* CeAu4ZnGa [P4/nmm]: PET-OMat-S (machine-learned potential) volume 20 Å³ per atom
* HfMnGaC [P-6m2], FM ordering: r²SCAN (remark: doubtful) volume 14 Å³ per atom
* Y2Pt3PdSn2 [P3m1]: HSE volume 20 Å³ per atom
* La8Sb2Te4SeS [C2/m]: GGA-PBEsol volume 31 Å³ per atom